crystal	functional	remark	d(B–H) at the transition state for the bond being cleaved [angstrom]	ν_imag of the transition state (magnitude, slab frozen) [1/cm]	net Bader charge on the adsorbate in the activated complex [e]	ZPE correction to the forward barrier [eV]
loss of one H atom from adsorbed BHCl2 to the Rh(100) surface, leaving BCl2* and H*	rev-vdW-DF2	the saddle is mainly another motion than the bond's breaking; further bonds break past the saddle	1.43	158	-0.24	-0.02